[PBEsol] monoclinic ordered Mg0.5Cd0.25Zn0.25O (No. 6): mh* (harmonic average over directions) = 0.815 mₑ, Voigt–Reuss–Hill shear modulus = 35.37 GPa, Young's modulus (Voigt–Reuss–Hill average) = 96.64 GPa, Poisson's ratio (Voigt–Reuss–Hill average) = 0.366, longitudinal wave velocity of the polycrystalline aggregate = 5.981 km s⁻¹
[PBE+D3(BJ)] orthorhombic diantimony triselenide (No. 62), -3% uniaxial strain along [001]: mh* (harmonic average over directions) = 0.350 mₑ, ΔE vs. the undeformed cell = 3.719 meV/atom, longitudinal stress in uniaxial tension (+) or compression (−) = -1.482 GPa
[PBEsol] orthorhombic titanium zirconium oxide Ti2ZrO6 (No. 71), on the lattice of Hf2ZrO6: mh* (harmonic average over directions) = 0.629 mₑ
[r²SCAN] α-SnWO4, -1.2% biaxial strain in the (010) plane: mh* (harmonic average over directions) = 1.326 mₑ, ΔE vs. the undeformed cell = 2.611 meV/atom, mean in-plane normal stress in the tension-positive convention = -2.227 GPa
[TPSS] monoclinic magnesium tin oxide MgSn5O6 (No. 6), at 7.5 GPa: mh* (harmonic average over directions) = 0.770 mₑ
[PBE+D3(BJ)] trigonal Ga2CS (No. 156): mh* (harmonic average over directions) = 0.329 mₑ
[LDA] tetragonal zinc chromite (No. 141), +1.5% biaxial strain in the (001) plane: mh* (harmonic average over directions) = 2.283 mₑ, largest local spin magnetic moment μ_spin = 2.562 Bohr magnetons
[LAK] tetragonal scandium orthotantalate (No. 115), at 7.5 GPa: mh* (harmonic average over directions) = 1.125 mₑ
[PBEsol+D3] trigonal ordered GaSe0.25S0.75 (No. 156): mh* (harmonic average over directions) = 0.320 mₑ
[PBE] tetragonal tungstia (No. 113), +1% biaxial strain in the (001) plane (remark: doubtful): mh* (harmonic average over directions) = 1.849 mₑ
[PBEsol] SnGe3O8 (P2), +2% uniaxial strain along [001] (remark: doubtful): mh* (harmonic average over directions) = 2.008 mₑ
[WC] monoclinic Si2COS (No. 9), -0.8% uniaxial strain along [010]: mh* (harmonic average over directions) = 1.228 mₑ
[r²SCAN] Pb3HfZr2S9 (Cmmm) (remark: doubtful): mh* (harmonic average over directions) = 0.801 mₑ
[RPBE+D3] trigonal BiSbCl3I3 (No. 143): mh* (harmonic average over directions) = 1.865 mₑ
[PBE] trigonal scandium yttrium aluminum oxide ScYAl2O6 (No. 164), -2% biaxial strain in the (0001) plane: mh* (harmonic average over directions) = 1.213 mₑ, ΔE vs. the undeformed cell = 7.809 meV/atom, mean in-plane normal stress in the tension-positive convention = -5.615 GPa
[LDA] trigonal ordered In0.25Ga0.75Te0.125Se0.875 (No. 156): mh* (harmonic average over directions) = 0.129 mₑ
[rev-vdW-DF2] W4SeTe7 (P3m1), -2% uniaxial strain along [1-100] (remark: doubtful): mh* (harmonic average over directions) = 0.631 mₑ
[revPBE] orthorhombic strontium bismuth copper sulfide SrBiCuS3 (No. 63): mh* (harmonic average over directions) = 2.652 mₑ
[r²SCAN] rhombohedral manganese(II) metasilicate (No. 148) (remark: doubtful): mh* (harmonic average over directions) = 4.460 mₑ
[PBE] monoclinic Ga2GeSiO7 (No. 8) (remark: doubtful): mh* (harmonic average over directions) = 2.159 mₑ
[LAK] Ge2SiN4 (Cc), -4.5% biaxial strain in the (010) plane (remark: doubtful): mh* (harmonic average over directions) = 1.196 mₑ
[PBEsol] stannous selenide, isolated sheet, +2% biaxial strain in its plane: mh* (harmonic average over directions) = 0.213 mₑ
[PBE] tetragonal lithium gallium tin arsenide LiGaSn2As4 (No. 82), at 3 GPa: mh* (harmonic average over directions) = 0.119 mₑ
[r²SCAN+D3(BJ)-ATM] LiNbS3 (R3c), -4.5% biaxial strain in the (0001) plane: mh* (harmonic average over directions) = 0.585 mₑ, ΔE vs. the undeformed cell = 25.71 meV/atom, mean in-plane normal stress in the tension-positive convention = -5.021 GPa
[PBEsol] monoclinic ordered ScTa0.5Nb0.5O4 (No. 3) (remark: doubtful): mh* (harmonic average over directions) = 2.661 mₑ
[r²SCAN] rhombohedral NbCu3Se3S (No. 160), -1% biaxial strain in the (11-20) plane: mh* (harmonic average over directions) = 0.628 mₑ, ΔE vs. the undeformed cell = 1.126 meV/atom, mean in-plane normal stress in the tension-positive convention = -0.826 GPa
[r²SCAN] Mg2STe (P4/mmm) (remark: doubtful): mh* (harmonic average over directions) = 0.397 mₑ
[LDA] orthorhombic dirubidium trisulfide (No. 36), +1% biaxial strain in the (100) plane (remark: doubtful: the differences between the cells may be largely numerical noise or rounding): mh* (harmonic average over directions) = 3.088 mₑ
[r²SCAN] SnSi2O6 (C2/c) (remark: doubtful): mh* (harmonic average over directions) = 3.643 mₑ
[PBE] hexagonal ordered In0.25Sc0.75N (No. 187), +0.75% shear strain between [11-20] and [0001]: mh* (harmonic average over directions) = 0.288 mₑ, ΔE vs. the undeformed cell = 0.266 meV/atom, τ_shear = 0.814 GPa
[r²SCAN] orthorhombic lead zirconium titanium oxide Pb3ZrTi2O9 (No. 25), +2% biaxial strain in the (100) plane (remark: doubtful): mh* (harmonic average over directions) = 0.562 mₑ
[PBE] orthorhombic PbAs2S4 (No. 62), at 6 GPa: mh* (harmonic average over directions) = 0.571 mₑ